Mn on Si's site in diamond cubic Si (space group Fd-3m) (charge +1, spin 1, about Td symmetry, nucleus: Si with 4 Si at 2.36 Å, 7.69 Å from the atom with the most spin, mean of 12 alike) was studied in r²SCAN on HSE06 geometries (remark: may be spin-contaminated), where its spin-up minus spin-down electron count in the atom's Voronoi cell equals -0.010 electrons.